Simulation summary

A Ga atom (bonded to 3 O and 1 H; to 4 O without the defect; 1.71 Å from the defect) at an O vacancy holding one H (charge -1; as H on metal; the missing O was bonded to 1 Ga and 2 Zn; nearest metals Ga at 1.8 Å, Zn at 2.1 Å, In at 2.5 Å, Zn at 3.0 Å and Zn at 3.4 Å) in amorphous InGaZnO$_4$ (a-InGaZnO$_4$) was studied in LAK on r2SCAN geometries (remark: such values missed their lab check; a learned potential made the glass; metals trap two of the electrons, and in HSE06 such forms are almost never as stable as charge +1; includes a lasting rearrangement of the glass), where its ⁷¹Ga QCC (C_Q) equals -14.5 MHz.